First-principles data

| compound | symmetry | functional | resistivity times mean free path along worst axis [×10⁻¹⁶ Ω m²] |
|---|---|---|---|
| tetragonal Pt₅SnSi (platinum tin silicide) | P4/mmm | r2SCAN meta-GGA | 45.5 |
| monoclinic Sr-Ag-In compound SrAg₂In₂ | C2/m | r2SCAN meta-GGA | 19.5 |